Simulation summary

Compound	Space group	Case	Functional	Remark	Result
amorphous InGaZnO4 (cooled at 3 K/ps)	-	In atom (bonded to 5 O at 2.04 to 2.43 Å), defect-free, quenched sample 2	HSE06 on r2SCAN geometries	such values missed their lab check, which had only other elements; a learned potential made the glass	¹¹⁵In NQCC (C_Q) 239 MHz
bare W(110) surface	-	reaction pyridine → C5H4N* + H* (by C-H scission), A = 1.13 nm², P = 10 Pa	transition-state theory on rev-vdW-DF2//r2SCAN+rVV10	this method missed its lab check on sticking probabilities; assumes that the H is carried off	lg(r_net / s⁻¹) per site, competing pathways excluded, T = 150 °C 4.5; lg(r_net / s⁻¹) per site, competing pathways excluded, T = 250 °C 4.4; lg(r_net / s⁻¹) per site, competing pathways excluded, T = 350 °C 4.4; lg(r_net / s⁻¹) per site, competing pathways excluded, T = 450 °C 4.3
gaseous IrCl2(OH)⁻	-	doublet, anion of: dichloro(hydroxo)iridium	PBE0-D3(BJ)//ωB97X-D3(BJ)	-	electronic spin-state splitting E_quartet − E_doublet 0.36 eV
beta-trisilicon tetranitride	P6₃/m	silver on the silicon site, total magnetization (μB): 1 for q = -2, 0 for q = -3	r²SCAN	such barriers missed their lab check, and real ones can be far lower	classical activation energy for electron capture at charge -2, from the CC diagram 1.69 eV; Marcus electron-capture barrier, q = -2 1.07 eV; Marcus activation energy for hole capture by the defect in charge state -3 1.73 eV
BN	F-43m	interstitial H, charge 0, spin 1/2, about C3v symmetry, nucleus: N with 4 B at 1.51 to 1.57 Å, 1.51 Å from the atom with the most spin, mean of 3 alike	DD-PBE0 on HSE06 geometries	-	isotropic hyperfine parameter A_iso of ¹⁴N -4.78 MHz; ¹⁴N anisotropic hyperfine constant b (A∥ = a + 2b) 1.46 MHz; CQ(¹⁴N) 0.77 MHz; spin-up minus spin-down electron count in the atom's Voronoi cell 0.013 electrons
Ga₂O₃ (amorphous)	-	Ga atom (with a share of the trapped electrons; neighbours O at 1.86, 1.89 and 1.94 Å; nearest metal Ga at 2.41 Å; 3.6 Å from the defect) at an O vacancy holding one H (charge -1; as H on metal; the missing O was bonded to 4 Ga; nearest metals Ga at 1.9 Å, Ga at 2.1 Å, Ga at 2.2 Å, Ga at 2.3 Å and Ga at 3.2 Å)	r²SCAN	a learned potential made the glass; metals trap two of the electrons, and in HSE06 such forms are almost never as stable as charge +1	sphere-projected s population difference for the same atom (defective minus defect-free) 0.10
nitrogen atom bound to the bare copper(100) surface	-	surface coverage 0.99 /nm²	r2SCAN+rVV10	-	Bader charge on the adsorbate (net, positive for electron loss) -1.19 e; work function shift upon adsorption 0.04 eV; absolute Hirshfeld spin moment of the adsorbate 0.00 Bohr magnetons
CH₃C(C)CH₃* + O* → CH₃C(C)CH₂* + OH* on Mo(110)	-	-	rev-vdW-DF2	this method missed its lab check	activation energy relative to the separately adsorbed reactants 1.24 eV
unsupported (100) nanosheet comprising 6 cationic layers of m-HfO₂ (P21/c)	-	in-plane cell optimized, areas taken as A0 (as cut), no surface passivation	r2SCAN+rVV10	not checked against measurements	eff. coordination no., cation layer 1 from the surface, avg. of both faces 5.3; eff. coordination no., cation layer 2 from the surface, avg. of both faces 6.7; eff. coordination no., cation layer 3 from the surface, avg. of both faces 6.8
bare Si(001) slab with the (2×1) reconstruction	-	band of the antisymmetric Si-H stretch of SiH3 bonded to Ge (2 modes per cell) at the reacting site after the step SiH4(g) → SiH3* + H* (at neighbouring atoms of two dimers in one row (bare Si and bare Ge)), 2.4 nm² supercell	GGA-PBEsol	not checked against measurements; the product may have lower forms	infrared band strength per cell for out-of-plane polarisation 4.3 km/mol
hexagonal Li₂Pt	P6/mmm	cell and coordinates from the r²SCAN meta-GGA	GGA-PBEsol	the lattice has imaginary phonons at 295 K in one or more functionals	⟨vF⟩ 9.05 ×10⁵ m/s
the reaction cyclo[CCCH(O)CHCHCH]* → CHCHCHCCCHO* on Rh(211)	-	-	RPBE//rev-vdW-DF2	-	activation energy from the adsorbed reactant 0.77 eV
H₂O on F-terminated monoclinic ZrO₂(1̄11), 18.0 F per nm²	-	0.75 intact molecules per nm²	r2SCAN+rVV10	the surface is metastable, as it has a lower form; a bond of the surface opens	shortest interfacial O-Zr bond, adsorbate O to substrate Zr 2.31 Å; shortest H···F hydrogen-bond distance (adsorbate O-H donor) 1.70 Å; maximum change in O–H bond length upon adsorption 0.018 Å
In₂O₃ (amorphous)	-	O atom (bonded to 3 In at 2.06 to 2.13 Å), defect-free, melt-quenched sample 1	r2SCAN with semicore states	such values missed their lab check; a learned potential made the glass	¹⁷O quadrupole coupling constant (C_Q) 4.34 MHz
the first intermediate in the aqueous cleavage of the Si-N bond of Si(NH2)3-NH2 (a cluster model of silicon nitride) by water (helped by NH3)	-	3 further explicit waters, etchant at 1 mol/L, associative path; at this point: adduct	B3LYP-D4/C-PCM	-	Si(central)–N(leaving) bond length 1.877 Å; length of the new Si-O bond 1.841 Å; bond angle between the newly attached and departing groups 176 degrees
gas-phase dissociation ZnCl2(NMe3)⁺ (in loosely held pieces) → ZnCl2 + NMe3⁺	-	-	ωB97M-V//ωB97X-D3(BJ)	not checked against measurements	D(0 K) 0.29 eV
orthorhombic HfO₂ (Pbcn, nonpolar) doped with 3.12 cation% Ta and 1.56 anion% N	-	fully relaxed, single Hf₃₁TaO₆₃N SQS	GGA-PBEsol	not checked against measurements	calculated band gap Eg (counting any defect levels) 3.9 eV
hexagonal TaN (tantalum mononitride)	P6̄m2	WC-type structure, in hydrostatic tension	r²SCAN	past the first instability in r2SCAN	length of the most stretched Ta–N bond at 12% mean linear strain 2.488 Å; length of the most stretched Ta–N bond at 14% mean linear strain 2.532 Å; length of the most stretched Ta–N bond at 16% mean linear strain 2.575 Å; length of the most stretched Ta–N bond at 18% mean linear strain 2.619 Å; length of the most stretched Ta–N bond at 20% mean linear strain 2.662 Å
polar Pca2₁ phase of HfO₂ with 3.12 cat.% Ca and compensating vacancies on 1.56% of O sites	-	film orientation (111), biaxial strain +1%, one Hf₃₁CaO₆₃ SQS, switching path: uniform, polar ↔ spacer layer swap	r2SCAN+rVV10	not checked against measurements	ΔE between final and initial polarization states, E_final − E_initial, with dopants kept on their original sites 13.8 meV per formula unit; spontaneous polarization Ps (half the switched charge along c) 48.2 μC cm⁻²; projection of the spontaneous electric polarisation onto the film normal 27.8 μC cm⁻²
ZrCl4 adsorbed on bare Co(0001)	-	coverage 1.19 per nm², intact	r2SCAN+rVV10	-	surface deformation energy 0.34 eV; E_def(adsorbate) 2.80 eV; adsorbate-surface interaction energy E_int at the adsorbed geometry -5.63 eV; E_ads,nl (nonlocal dispersion part of the adsorption energy) -0.82 eV; change in vibrational zero-point energy (ZPE) due to adsorption 0.01 eV; highest harmonic vibrational frequency of the adsorbate 317 cm^-1
gaseous HfCl3(acac)⁻	-	doublet, anion of: (acetylacetonato)trichlorohafnium	ωB97X-D3(BJ)	-	length of the shortest bond between central Hf and ligand Cl 2.414 Å; center-to-ligand d_max(Hf–Cl) 2.465 Å; length of the shortest bond between central Hf and ligand O 1.981 Å; center-to-ligand d_max(Hf–O) 2.004 Å; smallest angle between two Hf–Cl bonds at the same Hf atom 92 degrees; maximum Cl–Hf–Cl valence angle 119 degrees
orthorhombic Lu₃Pd₂Ga₉	Immm	crystal structure from r²SCAN, cell edges a, b, c in order of increasing length	r²SCAN	-	⟨vF⟩ 6.45 ×10⁵ m/s
amorphous SiO₂ with a surface OH density of 4.1 nm⁻²	-	band of the bend of OH bonded to Si (mixed with the Si-O stretch of OH bonded to Si; motion of the slab's own bonds; the higher in wavenumber of 2 such; one mode per cell) at the reacting site before the step O-H* + Si2Cl6 → O-Si(SiCl3)Cl2* + HCl (SiCl3 = trichlorosilyl), 1.5 nm² supercell	GGA-PBEsol	not checked against measurements; one small patch, and a learned potential made the glass; less sure, as it couples to atoms that were held; rough, from few k-points	IR intensity per cell summed over both in-plane directions 280 km/mol
parallel bilayer of Bi2Se3 on InSe in AbbA BcAbC stacking	-	stacking sequence read from the bottom up, capital letters denote anions, lattice-matched by strain	r2SCAN+rVV10	not checked against measurements	perpendicular distance between facing atomic planes of neighbouring layers 3.016 Å; ΔV (top vacuum − bottom vacuum) -3.2 mV; interlayer C-mode frequency (rigid-layer approximation) 11.8 cm^-1; rigid-layer breathing mode frequency 21.2 cm^-1; transferred electron density Δn (bottom layer → top layer) 1.09 ×10¹² cm⁻²